Simulation summary

Within a collision-limit estimate on ωB97M(2)//PBE0-D3(BJ), the gas-phase reaction GaEt3(SMe2) → GaEt3 + Me2S (remark: not checked against measurements) is found to have an upper bound on log10(k∞/s⁻¹) at 200 °C of 12.0 and an upper bound on log10(k∞/s⁻¹) at 300 °C of 13.0.

Within a collision-limit estimate on CCSD(T)//PBE0-D3(BJ), the gas-phase reaction Ir(CO)3 → Ir(CO)2 + CO (remark: not checked against measurements; spin-orbit coupling is treated only roughly) is found to have an upper bound on log10(k∞/s⁻¹) at 200 °C of 2.7, an upper bound on log10(k∞/s⁻¹) at 300 °C of 5.1 and an upper bound on log10(k∞/s⁻¹) at 400 °C of 6.8.

the gas-phase reaction InMe2(nBu) → InMe2 + nBu was studied in a collision-limit estimate on ωB97M-V//PBE0-D3(BJ) (remark: not checked against measurements), where its upper bound on log10(k∞/s⁻¹) at 200 °C equals -8.3, its upper bound on log10(k∞/s⁻¹) at 300 °C equals -3.4 and its upper bound on log10(k∞/s⁻¹) at 400 °C equals 0.0.

the gas-phase reaction MoCl(NMe2)4 → MoCl(NMe2)3 + NMe2 was studied in a collision-limit estimate on PBE0-D3(BJ) (remark: not checked against measurements), where its upper bound on log10(k∞/s⁻¹) at 200 °C equals -0.1, its upper bound on log10(k∞/s⁻¹) at 300 °C equals 3.2 and its upper bound on log10(k∞/s⁻¹) at 400 °C equals 5.5.

the gas-phase reaction [GaH2Me]2 → 2 GaH2Me was studied in a collision-limit estimate on PBE0-D3(BJ) (remark: not checked against measurements), where its upper bound on log10(k∞/s⁻¹) at 200 °C equals 5.7, its upper bound on log10(k∞/s⁻¹) at 300 °C equals 7.8 and its upper bound on log10(k∞/s⁻¹) at 400 °C equals 9.2.

Within a collision-limit estimate on r²SCAN-D4//PBE0-D3(BJ), the gas-phase reaction AsCl2I → AsCl2 + I (remark: not checked against measurements) is found to have an upper bound on log10(k∞/s⁻¹) at 200 °C of -4.5, an upper bound on log10(k∞/s⁻¹) at 300 °C of -0.9 and an upper bound on log10(k∞/s⁻¹) at 400 °C of 1.7.

the gas-phase reaction BiMe2Et → BiMe2 + Et was studied in a collision-limit estimate on PBE0-D3(BJ) (remark: not checked against measurements), where its upper bound on log10(k∞/s⁻¹) at 200 °C equals -2.2, its upper bound on log10(k∞/s⁻¹) at 300 °C equals 1.5 and its upper bound on log10(k∞/s⁻¹) at 400 °C equals 4.1.

Within a collision-limit estimate on ωB97M-V//PBE0-D3(BJ), the gas-phase reaction TeH(OH) → TeH + OH (remark: not checked against measurements; spin-orbit coupling is treated only roughly) is found to have an upper bound on log10(k∞/s⁻¹) at 200 °C of -10.6, an upper bound on log10(k∞/s⁻¹) at 300 °C of -5.9 and an upper bound on log10(k∞/s⁻¹) at 400 °C of -2.6.